First-principles data

compound	symmetry	system	theory	result
ScLuO3	R-3c	same cell size and shape as YLuO3	PBEsol	hole effective mass (harmonic mean over directions) 0.795 m_0
C4H6AuF6N2P	Pa-3	-	HSE06+D3(BJ)	calculated lowest direct bandgap 5.901 eV
Sr3Sb2O8	R-3m	-	PBE0	calculated lowest direct bandgap 5.236 eV
CoAl2SeO8	Cmmm	-	HSE06	ρ_calc 5.012 g/cc; mean distance to the closest neighbouring atom 1.796 Å; lattice constant a 5.972 Å; length of lattice vector b 6.315 Å; unit-cell edge length c 5.620 Å; average distance from the Se site to its 6 nearest neighbors 1.786 Å